Simulation summary

Calculations on cubic KAg<sub>3</sub>Br<sub>4</sub> (Pm-3m) with PET-OMAD-S (machine-learned potential) yield a formation enthalpy of -0.66 eV per atom.
With PET-OMat-S (machine-learned potential), we obtain for GaAl2BN4 (I-42m) a formation enthalpy of -1.02 eV per atom.
With RPBE, we obtain for antiperovskite La<sub>3</sub>AlN (Pm-3m) a formation enthalpy of -0.78 eV per atom.
Calculations on trigonal RuIrPtCu (P3m1) with r2SCAN yield a formation enthalpy of 0.06 eV per atom.
With PBE, we obtain for CaAl2Si2-type BaMg<sub>2</sub>As<sub>2</sub> a formation enthalpy of -0.96 eV per atom.
With PBEsol, we obtain for Ti3Pt (Pm-3n) a formation enthalpy of -0.68 eV per atom.
With PBE, we obtain for cubic ordered Cs<sub>0.25</sub>K<sub>0.75</sub>Br (Pm-3m) a formation enthalpy of -1.83 eV per atom.
Measurements on InN (P63mc) find a formation enthalpy of -4.8 kcal/mol (298 K). With PBE, we obtain for B1 InN a formation enthalpy of 0.30 eV per atom.
With PBEsol, we obtain for hexagonal HfC<sub>2</sub> (P6/mmm) a formation enthalpy of 0.67 eV per atom.
Calculations on cubic LuRu<sub>2</sub>Sn (Fm-3m) with PBEsol yield a formation enthalpy of -0.38 eV per atom.
With LAK, we obtain for tetragonal HfTi<sub>2</sub>N<sub>3</sub> (I4/mmm) (remark: doubtful: it includes the strain energy of another functional's geometry) a formation enthalpy of -1.80 eV per atom.
Calculations on WTaGe2Si2 (P4mm) with LDA yield a formation enthalpy of -0.29 eV per atom.
Calculations on D022 NbAl3 (I4/mmm) with PET-OMat-S (machine-learned potential) yield a formation enthalpy of -0.42 eV per atom.
Calculations on Ga2AlPAs2 (I-4m2) with PET-OMat-S (machine-learned potential) yield a formation enthalpy of -0.40 eV per atom.
In experiments on RuSe2 (Pa-3), the formation enthalpy is -170.55 kJ/mol, or -0.5892 eV/atom. With MACE-MPA-0 (machine-learned potential), we obtain for tetragonal RuSe<sub>2</sub> (P4<sub>2</sub>/mnm) a formation enthalpy of -0.16 eV per atom.
When LiO3Br (phase not stated) is measured, the formation enthalpy is -356.4 kJ/mol (single crystal, 298 K). Calculations on rhombohedral LiO<sub>3</sub>Br (R3m) with PBE+D3 yield a formation enthalpy of -0.52 eV per atom.
Calculations on BaMg2Sb2 (P-3m1) with PBEsol yield a formation enthalpy of -0.78 eV per atom.
Calculations on cubic ordered Ta<sub>0.75</sub>Nb<sub>0.25</sub>RuSb (P-43m) with PET-OMAD-S (machine-learned potential) yield a formation enthalpy of -0.37 eV per atom.
With PBEsol, we obtain for hexagonal HfTi<sub>2</sub>NbN<sub>4</sub> (P-6m2) a formation enthalpy of -1.68 eV per atom.
With r2SCAN+D3(BJ), we obtain for tetragonal ordered AlP<sub>0.25</sub>As<sub>0.75</sub> (I-42m) a formation enthalpy of -0.64 eV per atom.
Calculations on Al2NP (R-3m) with PBEsol yield a formation enthalpy of -0.51 eV per atom.
With PBE+rVV10L, we obtain for cubic VCoSi (F-43m) a formation enthalpy of -0.56 eV per atom.
Calculations on tetragonal ordered Nb<sub>0.5</sub>Ta<sub>0.5</sub>Al (I4/mmm) with PBEsol yield a formation enthalpy of -0.25 eV per atom.
Calculations on trigonal ZrNbC<sub>2</sub> (P-3m1) with MACE-MPA-0 (machine-learned potential) yield a formation enthalpy of -0.26 eV per atom.